DFT results

| formula | space group | case | functional | substitution energy E_sub [eV] |
|---|---|---|---|---|
| lithium aluminum disulfide | P3m1 | Sn replacing Al, sublattice concentration 1/9 | SevenNet-l3i5 (machine-learned potential) | 1.71 |